Simulation summary

| Compound | Symmetry | System | Theory | Remark | Surface energy [J/m²] |
|---|---|---|---|---|---|
| RuAsTe | P21/c | (001) surface plane | r2SCAN+rVV10 | - | 1.4 |
| GaSn2Bi | I-42d | (112) surface plane | r2SCAN | - | 0.5 |
| Ca4Bi3 | I-43d | (310) surface | r2SCAN | - | 0.6 |
| MnCoGa | P3m1 | (11-20) surface plane | r2SCAN | - | 1.7 |
| MgZnS2 | P-4m2 | (001) surface | r2SCAN+rVV10 | - | 0.8 |
| In2Te2S | Imm2 | (150) surface plane | r2SCAN | perhaps lowered by a distortion | 0.3 |
| Nb4CoSi | P4/mcc | (001) surface, no spin | r2SCAN | - | 2.7 |
| ScInO3 | P63cm | (11-21) surface plane | r2SCAN | - | 1.2 |
| SrLaMgRuO6 | Pc | (11-2) surface plane | r2SCAN | may be polar | 1.5 |
| In7Te10 | R32 | (21-31) surface plane | r2SCAN | perhaps lowered by a distortion | 0.3 |
| CaZnOSe | P63mc | (11-20) surface | r2SCAN | - | 0.7 |
| MoCr3 | Cmcm | (010) surface plane | r2SCAN | - | 2.7 |